r2SCAN+rVV10 run on Cl6CsScSn (No. 149) (remark: elastically unstable) finished: elastic stiffness constant C11 = 25.4 GPa, elastic stiffness constant C12 = 24.7 GPa, elastic stiffness constant C13 = 12.5 GPa, elastic stiffness constant C33 = 12.8 GPa, elastic stiffness constant C44 = 7.5 GPa, elastic stiffness constant C15 = 3.4 GPa
r2SCAN run on LaNpO5 (No. 15) finished: Np–O nearest-neighbor distance = 1.88 Å, La–O nearest-neighbor distance = 2.42 Å